Cu3AsTe3Se (No. 160), (0001)-oriented surface by RPBE (remark: on the Te3Se side of (0001), next to Cu and Te) -> energy of O2's fragments side by side in RPBE -0.76 eV
Cu3AsTe4 (No. 121), (102)-oriented surface by RPBE (remark: on (102), next to As and Te) -> energy of O2's fragments side by side in RPBE -0.78 eV
CsRbAg2PdTe3 (No. 11), (001)-oriented surface by RPBE (remark: on (001), next to Ag, Rb and Te) -> energy of O2's fragments side by side in RPBE -2.02 eV